TASK on r2SCAN geometries run on As-doped β-Ga2O3 (C2/m, 1.67% of Ga sites substituted, 6.3×10²⁰ cm⁻³), ordered neutral dopants, site CN = 6 (O neighbors), undoped-host lattice (r2SCAN), site sym. m, w/o SOC (remark: not checked against measurements; another form is close in energy, and other methods may prefer it) finished: calculated mean energy of the As s level in the gap (above the valence band edge) = 1.81 eV, calculated bottom of the As s level in the gap (above the valence band edge) = 1.77 eV, calculated top of the As s level in the gap (above the valence band edge) = 1.82 eV, filling of the As s level in the gap = 100 %, share on As of the As s level in the gap = 29 %